Calculated properties

BN [F-43m], C on B's site next to C on N's site, charge +1, spin 1/2, about Cs symmetry, nucleus: B with 3 N at 1.53 to 1.54 Å and 1 C at 1.72 Å, 1.72 Å from the atom with the most spin; HSE06 (remark: in a test radical the isotropic part was over 25% off the all-electron value); smallest-magnitude principal value of the ¹¹B hyperfine tensor -7.90 MHz; ¹¹B principal hyperfine component A2 (intermediate in magnitude) -8.18 MHz; ¹¹B hyperfine tensor eigenvalue of largest magnitude 27.9 MHz; core-polarization contribution to the ¹¹B isotropic hyperfine coupling constant -11.9 MHz